{"compound": "GaTe", "system": "2D form, double layer, interlayer rotation 180°, Te–Te eclipsed across the interface", "method": "HSE06@PBE", "calculated Eg (direct) [eV]": 2.165}
{"compound": "MoSeTe", "system": "sheet", "method": "DFT-LDA", "calculated Eg (direct) [eV]": 1.396}
{"compound": "MoSe2", "system": "sheet, two layers, turned 180°, Se over Se", "method": "DFT (PBE)", "calculated Eg (direct) [eV]": 1.565}
{"compound": "BiSbTe₃", "system": "2D form", "method": "HSEsol", "calculated Eg (direct) [eV]": 1.341}